First-principles data

Compound, Space group, Method, Result
tetragonal Bi₄Zr₄Ag₃Zn, I4mm, r2SCAN+SOC, electronic DOS in a window of about ±0.4 eV centered on the Fermi energy 0.727 states/eV per atom
orthorhombic Al₄N₂PAs, Pmm2, HSE06 hybrid DFT, electronic DOS in a window of about ±0.4 eV centered on the Fermi energy 0.072 states/eV per atom; highest Γ-point phonon frequency of the simulation cell 615.7 cm^-1
Mg3ZnY2Si4, Fmmm, DFT-LDA, electronic DOS in a window of about ±0.4 eV centered on the Fermi energy 0.304 states/eV per atom
trigonal Sn₂PbBa₃O₉, P3̄m1, DFT (PBEsol), electronic DOS in a window of about ±0.4 eV centered on the Fermi energy 0.318 states/eV per atom; VRH shear modulus G 85.02 GPa; Hill Young's modulus E_H 211.4 GPa; second-order elastic constant C11 248.8 GPa; second-order elastic constant C12 79.29 GPa; second-order elastic constant C13 83.77 GPa